DFT results

compound & symmetry & case & method & remark & result \\
\hline
TiSi & Pnma & Al impurity, chemical potentials bounded by the elemental phases or spontaneous vacancy formation, competing compounds not considered & RPBE on r²SCAN geometries & the same calculation in r2SCAN missed its lab check & Ti-rich equilibrium activation enthalpy of diffusion via V_Si, with its most stable site as the zero of energy 3.87 eV; equilibrium Ea for Si-vacancy-assisted diffusion from the ground-state site, Si-rich 5.35 eV \\
RuSi & Pm-3m & dissolved Ge, rich limits set by the pure elements or spontaneous vacancies, ignoring other compounds & optB86b-vdW on r²SCAN geometries & the same calculation in r2SCAN missed its lab check & Ru-rich equilibrium activation enthalpy of diffusion via V_Si, with its most stable site as the zero of energy 1.71 eV; equilibrium Ea for Si-vacancy-assisted diffusion from the ground-state site, Si-rich 2.32 eV \\